DFT (r2SCAN) gives substitutional Nb on the Si site at the 30° Shockley partial dislocation in Si (space group Fd3̄m) (Burgers vector 1/6⟨112⟩, line along ⟨110⟩, glide plane (111), core structure: glide set, with its core atoms paired along the line, one defect per 15.4 Å of line) a distance from Nb to its nearest atom (at the core, charge 0) of 2.47 Å, a Löwdin charge of Nb (at the core, charge 0) of 0.37 e, a Hirshfeld moment of Nb (at the core, charge 0) of 0.41 μB, a distance of its best site from the core's centre (charge 0) of 1.4 Å and an excess Voronoi volume of its best site in the clean core (charge 0) of 1.1 %.